Calculated properties

Q: What does r2SCAN give for the (011) surface of RbCuHfS3 [Cmcm]?
A: The specific surface energy is 0.5 J m-2.

Task: estimate the r2SCAN result for a (101)-oriented surface of Hf-Ta-Fe-Al compound Hf2TaFe8Al [P-4m2, tetragonal].
Answer: specific surface energy 2.6 J m-2

Task: estimate the r²SCAN+rVV10 result for a (20-25)-oriented surface of Sc-Hf-Mn-Co compound ScHfMnCo3 [R3m, rhombohedral].
Answer: specific surface energy 2.5 J m-2

Q: What does r2SCAN give for a (311)-oriented surface of Mn-Ni-Sn compound Mn2NiSn [F-43m, cubic]?
A: The specific surface energy is 1.1 J m-2.

Q: What does r2SCAN give for the (110) surface of Ba(BF4)F [P21]?
A: The specific surface energy is 0.4 J m-2.

Q: What does r2SCAN give for a (101)-oriented surface of Co-Ni-Pt compound Co3Ni4Pt [P4/mmm, tetragonal]?
A: The specific surface energy is 2.3 J m-2.

Q: What does r2SCAN give for the (10-17) surface of Fe9Si [R-3m]?
A: The specific surface energy is 2.5 J m-2.

Q: What does r2SCAN give for a (10-11)-oriented surface of KMnP (potassium manganese phosphide) [P6_3/mmc, hexagonal]?
A: The specific surface energy is 0.5 J m-2.

Task: estimate the r2SCAN result for a (103)-oriented surface of Mo-Mn compound Mo3Mn [P4/mmm, tetragonal].
Answer: specific surface energy 2.8 J m-2

Task: estimate the PBEsol result for a (102)-oriented surface of CrFeB2 (chromium iron boride) [Pmc2_1, orthorhombic].
Answer: specific surface energy 2.8 J m-2

Q: What does r2SCAN give for the (11-20) surface of Zr3Co3GaGe2 [P-62m]?
A: The specific surface energy is 2.3 J m-2.

Q: What does r2SCAN give for a (150)-oriented surface of Be4Ga2Ge3SiN10 [C2, monoclinic] (remark: may be polar)?
A: The specific surface energy is 3.4 J m-2.

Task: estimate the PBEsol result for a (001)-oriented surface of BaCuTiTe3 (barium copper titanium telluride) [Cmcm, orthorhombic].
Answer: specific surface energy 0.5 J m-2

Q: What does r2SCAN give for the (100) surface of Cu2CrVO4 [P2/m]?
A: The specific surface energy is 1.0 J m-2.

Task: estimate the r2SCAN result for a (11-22)-oriented surface of ZrNiAsH [P-6m2, hexagonal] (non-spin-polarized).
Answer: specific surface energy 1.0 J m-2

Q: What does r2SCAN give for the (11-23) surface of MgScAlO4 [R3m]?
A: The specific surface energy is 1.7 J m-2.